Calculated properties

Within harmonic transition-state theory on r²SCAN+rVV10//rev-vdW-DF2, the reaction Co(tmeda)* → Co(CH3N(CH2)CH2CH2N(CH3)CH3)* + H* on Al/Co-terminated CoAl(110) precovered with 5.5 AlCl per nm² (0.91 nm² cell, tmeda: tetramethylethylenediamine) (remark: the same calculation in rev-vdW-DF2 missed its lab check on clean surfaces' barriers; the energy of spin polarization is rev-vdW-DF2's; an adsorbed state may be short-lived; the slab's lower magnetic state isn't used) is found to have a log10(k1/s⁻¹), forward step, T = 200 °C of 4.6, a log10(k1/s⁻¹), forward step, T = 300 °C of 5.9, a log10(k1/s⁻¹), forward step, T = 400 °C of 6.9 and a log₁₀(k_−1/s⁻¹), reverse step, per site with θ = 1 for each reacting adsorbate, T = 300 °C of 1.3.
Ga on the In site next to F in an interstitial position in bixbyite indium(III) oxide (charge 0, spin 1/2, on the In site with 6 O at a mean 2.18 Å, about C1 symmetry, nucleus: In with 6 O at 2.12 to 2.32 Å, 2.32 Å from the atom with the most spin) was studied in r²SCAN on HSE06 geometries (remark: the isotropic part lacks core polarization), where its ¹¹⁵In isotropic hyperfine constant equals -53.6 MHz and its anisotropic ¹¹⁵In hyperfine interaction constant b (A∥ = a + 2b) equals -1.99 MHz.
Bi substituting for Mo in free-standing monolayer 2H-MoTe2 was studied in HSE06 (remark: a charge is only barely stable), where its maximum stable charge state equals 1 e and its q_min (stable charge states) equals -2 e.
A Zn atom (bonded to 4 O at 1.90 to 2.04 Å) in amorphous Ga-Zn-O with Ga:Zn = 1:2 (pristine structure from quench run 4) was studied in r2SCAN (remark: such values missed their lab check; a learned potential made the glass; the sign means little, as η is near 1), where its QCC C_Q for Zn-67 equals 24.1 MHz and its asymmetry ηQ of the quadrupole coupling tensor equals 0.90.
Within HSE06 on r²SCAN geometries, BaF2 (barium fluoride) (Fm-3m, no. 225) (CaF2 prototype, tensile axis ∥ [111], all other σij = 0) (remark: the same calculation in r2SCAN missed its lab check) is found to have an estimated ideal tensile strength σ_ideal at the r2SCAN peak-stress strain of 5.14 GPa.
an O vacancy near the interface of amorphous Al2O3 on ZnO(11-20) (5.3 Å into the amorphous Al2O3 from interface 1, total charge +2, reaction: H in the O vacancy + H on a nearby anion → the vacancy + H2) was studied in HSE06 (remark: one path at one site in one model; not checked against measurements), where its reverse activation energy equals 0.85 eV.
Within r²SCAN on HSE06 geometries, Co on the Ti site in anatase (titanium dioxide) (charge -1, spin 2, about Cs symmetry, nucleus: Ti with 6 O at 1.87 to 2.00 Å, 3.78 Å from the atom with the most spin) is found to have a spin density integrated over the atom's Voronoi cell of 0.021 electrons.
A Ta atom (bonded to 4 N, and to 2 Si of the surface) of intact adsorbed Ta(NtBu)(NEt2)3 on bare C54-TiSi2(001) (coverage 0.64 per nm²) was studied in PBEsol ΔSCF on r²SCAN+rVV10 geometries (remark: its lab check passed, but had no case like this; the thin slab distorts; the surface is metastable, as it has a lower form; partly dissociated, with a bond stretched by over 18%; its calibration, in a metal, may not carry over; at best metastable, as a reacted form is lower; a bond of the surface opens; less sure for a transition metal in a compound), where its binding energy of the Ta 4f7/2 photoemission line (zero at the Fermi level, calibrated using one measured line) equals 23.63 eV.
N on the O site next to Nb on the Hf site in monoclinic hafnia (charge +1, spin 1/2, on the O site with 3 Hf at a mean 2.08 Å, about C1 symmetry, nucleus: O with 3 Hf at 2.17 to 2.27 Å and 1 Nb at 2.20 Å, 2.85 Å from the atom with the most spin) was studied in PBEsol on HSE06 geometries (remark: this charge is never the stable one), where its isotropic ¹⁷O HFCC equals -5.64 MHz, its anisotropic part b of the ¹⁷O hyperfine interaction (A∥ = a_iso + 2b) equals -4.39 MHz, its ¹⁷O NQCC equals -1.63 MHz and its spin density integrated over the atom's Voronoi cell equals 0.027 electrons.
Within r²SCAN ΔSCF on r²SCAN+rVV10 geometries, a surface Cu atom (bonded to H and 7 Cu; 0.1 Å above the adsorbate-free surface's top heavy atom; one of 2 alike) beside the adsorbed product of the step NH3 → NH2* + H* (NH3 dissociates at a bond to H) on bare (110)-oriented copper surface (coverage 0.93 × 10¹⁴ cm⁻²) (remark: the product may have lower forms) is found to have a binding energy of the Cu 2p3/2 photoemission line (zero at the Fermi level, calibrated using one measured line) of 932.57 eV, a binding energy offset of the copper 2p3/2 photoemission peak from the substrate's own peak of -0.23 eV, an initial-state component of the Cu 2p3/2 binding energy shift with respect to the substrate line of -0.33 eV and a final-state (screening) contribution to the Cu 2p3/2 binding energy shift from the substrate line of 0.10 eV.
Within ωB97M-V//ωB97X-D3(BJ), the protonolysis reaction Ta(OH)3I2(g) + H2O(g) → Ta(OH)4I(g) + HI(g) (remark: this method missed its lab check on transition metals' reaction enthalpies) is found to have an enthalpy change from reactants to products at 298 K of -12.0 kJ/mol, a Gibbs free energy of reaction at 100 °C and 1 bar of -9.0 kJ/mol, a Gibbs free energy of reaction at 200 °C and 1 bar of -8.7 kJ/mol, a Gibbs free energy of reaction at 300 °C and 1 bar of -8.5 kJ/mol and a Gibbs free energy of reaction at 400 °C and 1 bar of -8.5 kJ/mol.
Within r²SCAN+rVV10, a surface Ni atom (bonded to 4 Si, and to Sn of the adsorbate; 0.1 Å above the adsorbate-free surface's top heavy atom) beside reacted Sn(NMe2)4 (split into C6H18N3Sn (on Ni and Si) and C2H6N (on Si)) on bare, unpassivated NiSi(010) (space group No. 62, Pnma setting, b shortest) (coverage 0.44 × 10¹⁴ cm⁻²) (remark: the thin slab distorts; the surface is metastable, as it has a lower form; other products may be lower) is found to have a length of the shortest nickel–silicon bond of 2.27 Å, a longest Ni-Si bond distance of 2.38 Å and a distance from surface Ni to the bonded Sn atom of the adsorbate of 2.53 Å.
Within PBEsol on HSE06 geometries, Cu on the Si site in 3C-silicon carbide (3C polytype, charge 0, spin 3/2, about Td symmetry, nucleus: Si with 4 C at 1.88 to 1.89 Å, 6.17 Å from the atom with the most spin, mean of 12 alike) (remark: the isotropic part lacks core polarization) is found to have a ²⁹Si isotropic hyperfine coupling constant of -0.25 MHz and an anisotropic ²⁹Si hyperfine constant b (A∥ = a + 2b) of -0.32 MHz.
[Ru(C2H3O2)2(OH)(H2O)3](aq) (octahedral, doublet, ligand bound by 2 carboxyl O; ligand, in any protonation state: acetate) was studied in ωB97M-V/SMD//B3LYP-D4 with 12 explicit outer waters, where its total charge on the outer waters from IAO population analysis equals 0.01 e.
Within RPBE, W self-diffusion along the coincidence interface of W(110) with Al-terminated α-Al2O3(0001) (commensurate 11:4 interface supercell, rotated 7.1°, Al2O3 strained 3%/-3.4%) (remark: the same calculation in r2SCAN missed its lab check; an idealized interface; metastable, as the host can rebuild around the defect; the path in the bulk is nearly flat, and its top is unsure; the cell's two interfaces act on each other across the thin layer) is found to have an activation energy in the easiest direction minus the bulk value of -2.24 eV.
Within optB88-vdW//rev-vdW-DF2, the reaction SiF4* → SiF3* + F* on Si-terminated IrSi(011) (axes b < a < c) precovered with 5.1 Cl per nm² (1.57 nm² cell) (remark: the same calculation in rev-vdW-DF2 missed its lab check on clean surfaces' barriers; the layer rearranges into a higher form than its reference, and a lower one may exist) is found to have an Ea from the adsorbed reactant of 1.45 eV, a reverse barrier referenced to the products adsorbed separately of 1.33 eV, a transition-state energy referenced to the vapor-phase reactant of 1.14 eV and a ΔΔE_TS (covered − clean, each vs. gas phase) of 0.81 eV.
Within r²SCAN with half a core hole, an O atom (neighbours Ga at 1.88 Å (which has 5 O), Ga at 1.89 Å (4 O), Zn at 1.95 Å (5 O), Zn at 2.47 Å (5 O)) in amorphous Ga-Zn-O with Ga:Zn = 1:1 (defect-free quenched configuration #7, spectral broadening 1 eV, measured ZnO peak used as the energy calibration standard) (remark: such values missed their lab check; a learned potential made the glass) is found to have an oxygen K-edge XAS onset (0.25 Mb cross-section threshold) of 532.26 eV, an intensity-weighted mean energy of the O K-edge absorption (528–548 eV) of 539.43 eV, a X-ray absorption peak energy Ep (O K edge, 1st of 2 peaks) of 534.6 eV and an E_peak (O K-edge XAS, 2nd of 2 peaks) of 540.3 eV.
Vacancy-mediated migration of Os in TaN (tantalum nitride) (P-6m2, no. 187) (on the N sublattice, in a pair with one N vacancy) was studied in optB86b-vdW on r²SCAN geometries (remark: the same calculation in r2SCAN missed its lab check; may not be converged with the cell's size), where its extrinsic diffusion activation energy (fixed vacancy concentration) equals 1.39 eV.
A Co atom (bonded to 4 C, and to 3 Al of the surface) of intact adsorbed CoCp(CO)2 on bare Al(111) (coverage 0.91 per nm²) was studied in PBEsol ΔSCF on r²SCAN+rVV10 geometries (remark: its lab check passed, but had no case like this; partly dissociated, with a bond stretched by over 18%; its calibration, in a metal, may not carry over; less sure for a transition metal in a compound), where its binding energy of the Co 2p3/2 photoemission line (zero at the Fermi level, calibrated using one measured line) equals 779.37 eV.
Within r2SCAN, C on the As site next to Se on the As site in zincblende gallium arsenide (F-43m, no. 216) (charge 0, Cs symmetry, local vibrational mode: the 2nd highest of 3) is found to have a ¹²C→¹³C isotope shift of the harmonic frequency for the defect's C atom of -20.9 cm-1.
Within PBEsol ΔSCF on HSE06 geometries, a Ga atom (bonded to 4 O at 1.82 to 1.95 Å; 3.2 Å from the defect's centre; 3.3 Å into the amorphous InGaZnO4 from the interface) at an O vacancy with 2 N in place of 2 O beside it (charge +2; 1.1 Å into the amorphous InGaZnO4 from the interface) in a stack of amorphous InGaZnO4 capped with amorphous SiO2 (remark: atoms' shifts narrowly missed their lab check; one small model of the interface; includes a wider rearrangement of the stack; an unsure alignment) is found to have a Ga 2p binding energy shift with respect to the same atom without the defect of 0.72 eV, a Ga 2p core-level shift in the initial-state approximation, with respect to the same atom in the absence of the defect of 0.79 eV and a final-state (screening) contribution to the Ga 2p binding energy shift relative to the same atom in the defect-free structure of -0.07 eV.
Within r²SCAN+rVV10//rev-vdW-DF2, the reaction SiH3CH3* → CH3* + SiH3* on Si-terminated TaSi2(10-12) precovered with 3.9 N(CH3)2 per nm² (simulation cell of 1.53 nm² in the surface plane) (remark: the same calculation in rev-vdW-DF2 missed its lab check on clean surfaces' barriers; the surface itself rearranges; the layer rearranges into a higher form than its reference, and a lower one may exist; only an estimate, as no saddle converged) is found to have a reverse barrier referenced to the products adsorbed separately of 2.39 eV.
Within LAK on r²SCAN geometries, an In atom (bonded to 5 O; 2.85 Å from the defect) at interstitial H (charge +1; as a hydroxyl; nearest metals Zn at 2.4 Å, In at 2.7 Å, In at 2.8 Å, In at 3.0 Å and In at 3.5 Å) in amorphous In-Zn-O with In:Zn = 5:1 (remark: such values missed their lab check, which had only other elements; a learned potential made the glass; the sign means little, as η is near 1) is found to have a quadrupole coupling constant C_Q of ¹¹⁵In of -214 MHz.
an adatom of Al on the S face on free-standing monolayer MoSSe (Janus 2H) was studied in HSE06 (remark: such sites, shapes and spins missed their lab check), where its net spin magnetic moment (q = +1) equals 0.0 Bohr magnetons, its Al–S bond length to the nearest neighbor (q = +1) equals 2.65 Å, its height of the Al atom above the outermost atomic plane (q = +1) equals 1.87 Å, its Bader charge of the Al atom in charge state +1 equals 0.97 e, its net spin magnetic moment (q = 0) equals 1 Bohr magnetons and its Al–S bond length to the nearest neighbor (q = 0) equals 2.54 Å.
Within ωB97M-V//ωB97X-D3(BJ), the gas-phase dissociation PMe2(OiPr)⁺ → PMe2 + OiPr⁺ (rearranged) (remark: not checked against measurements) is found to have an E_diss at 0 K of 1.69 eV.
Within harmonic transition-state theory on rev-vdW-DF2, the ring-opening step cyclo[CCCCHCHCH]* -> CCHCHCHCC* on the Rh(100) surface (remark: this method missed its lab check on barriers) is found to have a log10(k1/s⁻¹), forward step, T = 200 °C of 6.2, a log10(k1/s⁻¹), forward step, T = 300 °C of 7.4, a log10(k1/s⁻¹), forward step, T = 400 °C of 8.3 and a log10 of the reverse rate coefficient in s⁻¹ at 300 °C of -6.1.
O2 adsorbed on bare TaC(100) (coverage 0.78 per nm², reacted: split into 2 × O (on Ta), 1 O-O bond opened) was studied in r²SCAN+rVV10 (remark: this method missed its lab check; other products may be lower), where its adsorption energy with surface reaction, referenced to the gas-phase molecule (exothermic negative) equals -6.40 eV.
Within r2SCAN, a Zn atom (bonded to 4 O; 2.31 Å from the defect) at an O vacancy holding one H (charge -1; as H on metal; the missing O was bonded to 2 In and 1 Ga; nearest metals Ga at 1.6 Å, In at 1.6 Å, In at 2.8 Å, Ga at 3.2 Å and Zn at 3.5 Å) in amorphous In-Ga-Zn-O (In:Ga:Zn = 2:1:2) (remark: such values missed their lab check; a learned potential made the glass; it may ionize in a larger cell; metals trap two of the electrons, and in HSE06 such forms are almost never as stable as charge +1) is found to have a QCC C_Q for Zn-67 of -12.6 MHz and an asymmetry ηQ of the quadrupole coupling tensor of 0.62.
SiBr4 + Al(C2H5)3 → SiBr3CH2CH3 + Al(C2H5)2Br (gas-phase ligand exchange) was studied in ωB97X-D3(BJ), where its change in entropy from reactants to products at 298 K and 1 bar equals 15.0 J/(mol K) and its zero-point energy difference (products minus reactants) equals 5.8 kJ/mol.
Decohesion between adjacent (10-10) planes in SnAu (P63/mmc, no. 194) (NiAs-type, cut at an interlayer spacing of 1.26 Å, symmetric Sn termination) was studied in r2SCAN, where its decohesion stress at 1.4 Å opening without atomic relaxation equals 4.37 GPa, its decohesion stress at 1.9 Å opening without atomic relaxation equals 2.59 GPa, its decohesion stress at 2.6 Å opening without atomic relaxation equals 1.16 GPa and its decohesion stress at 3.6 Å opening without atomic relaxation equals 0.42 GPa.
Within ωB97X-D3(BJ), the gas-phase protolysis ZrCl4 + CH3SH → Zr(CH3S)Cl3 + HCl is found to have a change in entropy from reactants to products at 298 K and 1 bar of -5.9 J/(mol K) and a zero-point energy difference (products minus reactants) of -4.0 kJ/mol.
The etch step (*O)3SiF + HF(g) → (*O)2SiF2 + *OH (HF breaking the Si-O back bond; biaxially strained by -2%) on α-cristobalite SiO2(101) with 4.9 single silanols per nm² (1.57 nm² cell) was studied in transition-state theory on HSE06-D3(BJ)//r²SCAN+rVV10 with a ωB97M-V cluster correction (remark: r2SCAN+rVV10 missed its lab check on barriers; a lower path may exist), where its common logarithm of the rate in s⁻¹ per empty site for crossing the barrier from the gas at 1 Torr and 25 °C equals -16.0, its common logarithm of the rate in s⁻¹ per empty site for crossing the barrier from the gas at 1 Torr and 250 °C equals -8.1, its common logarithm of the rate in s⁻¹ per empty site for crossing the barrier from the gas at 1 Torr and 600 °C equals -3.8, its log10 of the rate constant in s⁻¹ for reaction from the adsorbed state at 25 °C equals -15.9, its log10 of the rate constant in s⁻¹ for reaction from the adsorbed state at 250 °C equals -3.8 and its log10 of the rate constant in s⁻¹ for reaction from the adsorbed state at 600 °C equals 2.6.